DFT results

SnCdSSe (R3m), sheet, 1 layer
functional: rev-vdW-DF2
calculated smallest direct gap: 0.988 eV